Calculated properties

MoTeSe/WSeS heterobilayer by r2SCAN+rVV10 with HSE06 band edges (remark: this method failed a lab check: barrier for holes) -> valence band offset Ev(WSeS) − Ev(MoTeSe) -0.122 eV
crystalline Zr3TiN4/a-HfO2 by r2SCAN meta-GGA (remark: a learned potential made the glass; this method failed its lab check) -> Φm,eff 3.466 eV
film of rhombohedral IrF3 (10-14) on cubic BaSnO3 (110) by r2SCAN+rVV10 -> work of separation 2.91 J m-2, closest atomic contact across the interface 1.97 Å, interface dipole barrier 2.10 eV
film of rhombohedral AlF3 (11-20) on face-centered cubic Au (110) by r2SCAN+rVV10 (remark: this method missed its lab check) -> static relative permittivity of the film normal to the interface 4.80